Simulation summary

Q: What does ωB97X-D3(BJ) give for the gas-phase silylation HfCl4 + SiH2Cl2 → Hf(SiHCl2)Cl3 + HCl (remark: an atom bridges the metal and another atom in the product)?
A: The length of the newly formed Hf–Si bond in the first product is 2.65 Å, the Hf–Si Mayer bond order in the first product (new bond) is 0.78 and the q_Hf (Hirshfeld, product 1) is 0.53 e.

Task: estimate the HSE06 result for C on Si's site near the interface of nitrided SiO2 on the polar faces of 4H-SiC (1.1 Å into the 4H-SiC from interface 2, the C face, (000-1), of 4H-SiC against nitrided SiO2, at a site bonded to 2 C + 2 N) (remark: one site in one model; its rebonding leaves an atom further out short of a bond).
Answer: net spin moment, q = +1 1 μB, shortest bond distance from the C atom, to a neighbouring N, charge state +1 1.253 Å, intrinsic atomic orbital (IAO) partial charge of C in charge state +1 0.20 e and largest local magnetic moment by Hirshfeld analysis, on Si, charge state +1 0.52 μB

Task: estimate the r2SCAN+rVV10 result for SrO-terminated tetragonal SrTiO₃(001), initially clean, with 14.9 HCl nm⁻² adsorbed (1.21 nm² surface cell) (remark: a lower structure may exist; a rebuilt layer, which a real surface needn't reach).
Answer: E_vac(modified) − E_vac(unmodified), each relative to the potential deep in the slab 4.27 eV

Q: What does binary-encounter-Bethe (BEB) theory on G0W0 levels//ωB97X-D3(BJ) give for gaseous SnF(OH) (name: fluoro(hydroxo)tin) (remark: not checked against measurements)?
A: The total ionisation cross section σ_ion for 100 eV electrons is 6.87 Å², the total ionisation cross section σ_ion for 200 eV electrons is 5.72 Å², the total ionisation cross section σ_ion for 500 eV electrons is 3.50 Å² and the total ionisation cross section σ_ion for 1000 eV electrons is 2.16 Å².